Simulation summary

r²SCAN+rVV10 run on bare TiN(100), tricarbonyl(trimethylenemethane)ruthenium adsorbed on a full inhibitor layer of hexafluoroacetylacetone (enol) (bound by Hhfac → C5HO2F6* + ½ H2; 2.8 per nm²), less one molecule per cell,, 1.78 nm² cell (remark: not checked against measurements; its electronic state is in doubt) finished: E_ads of the molecule (negative = bound) = -0.82 eV
r²SCAN+rVV10 run on clean Ru(0001) surface, tricarbonyl(2,3-dimethylbutadiene)ruthenium adsorbed on a full inhibitor layer of 3-hexyne (bound by hexyne → C6H9* + ½ H2; 3.2 per nm²), 1.57 nm² cell (remark: not checked against measurements) finished: E_ads of the molecule (negative = bound) = -0.50 eV
rev-vdW-DF2//r²SCAN+rVV10 run on clean Cu(111) surface, methoxo(methyl)bis(methylcyclopentadienyl)hafnium adsorbed on a full inhibitor layer of butylphosphonic acid (bound by BuPO3H2 → PC4H10O3* + ½ H2; 5.4 per nm²), 1.48 nm² cell (remark: not checked against measurements) finished: E_ads of the molecule (negative = bound) = -0.50 eV
HSE06-D3(BJ)//r²SCAN+rVV10 run on amorphous SiO2 with 4.1 OH per nm², MoOF4 adsorbed on a full inhibitor layer of (dimethylamino)trimethylsilane (bound by SiMe3(NMe2) + H* → SiC3H9* + C2H7N; 2.8 per nm²), less one molecule per cell,, 1.45 nm² cell (remark: not checked against measurements; one patch of a glass that a learned potential made; the slab has a lower form) finished: E_ads of the molecule (negative = bound) = -0.79 eV